According to r²SCAN, the In-Ga-Bi compound InGaBi2 (space group P-4m2) has a mass density of 7.093 g/cm³, a mean NN distance of 2.810 Å, a unit-cell edge length a of 4.630 Å, a unit-cell parameter c of 6.580 Å and an average nearest-neighbor distance at the 4-coordinate Bi site of 2.841 Å. At the HSE level, magnesium titanium carbide (MgTi2C) (space group R3m) shows a calculated band gap Eg of 0.00 eV. At the HSE level, Tl2MgCl2I2 (space group I4/mmm) (at 1.5 GPa) shows a stiffness matrix element C33 of 47.87 GPa, a stiffness matrix element C44 of 5.79 GPa, a Poisson's ratio from the Hill-averaged bulk and shear moduli of 0.322, a longitudinal wave speed cL in a polycrystal of 2.744 km/s, a polycrystalline shear wave velocity of 1.407 km/s and an elastic-constant Debye temperature TD of 150.0 K. According to HSE, Mg3Cd3Se4Te2 (space group P3m1) has an average volume per atom of 29.8 Å3/atom.